{"compound": "InSb2Ga6Al3P12", "space_group": "C2", "method": "r2SCAN meta-GGA", "remark": "doubtful: the cell and its end members may not have kept one structure", "energy of mixing from InGa2AlP4 and SbGa2AlP4 in the Amm2 structure [meV/atom]": 13.07}